| crystal | system | method | shortest Al–Al bond [Å] | longest Al–Al bond [Å] | Al–N(ads) bond length [Å] |
|---|---|---|---|---|---|
| adsorbate-free Al(111) | surface Al atom (bonded to 6 Al, and to N of the adsorbate; 0.6 Å above the adsorbate-free surface's top heavy atom; one of 2 alike) beside intact adsorbed Zr(NMe2)4, surface concentration Γ = 0.91 nm⁻² | r²SCAN+rVV10 | 2.84 | 2.91 | 1.97 |